## RuZrPbSrO<sub>6</sub> in #82
revTPSS results
remark: doubtful: it includes the strain energy of another functional's geometry
ΔE<sub>mix</sub> vs. I4/m Sr<sub>2</sub>ZrRuO<sub>6</sub> and I4/m Pb<sub>2</sub>ZrRuO<sub>6</sub>: -1.934 meV/atom